Computed values

DFT (r2SCAN) gives Cu2CdGeSe2S2 [C2] a rms displacement at 298 K (Cu, a) of 0.132 Å, a rms displacement at 298 K (Cu, b) of 0.131 Å, a rms displacement at 298 K (Cu, c) of 0.132 Å, a rms displacement at 298 K (Cd, a) of 0.132 Å, a rms displacement at 298 K (Cd, b) of 0.121 Å and a rms displacement at 298 K (Cd, c) of 0.120 Å.

DFT (r2SCAN) gives Mg14CoBi [P-6m2] a mean Bader basin volume (Co) of 53.0 Å³ and a mean Bader basin volume (Bi) of 51.1 Å³.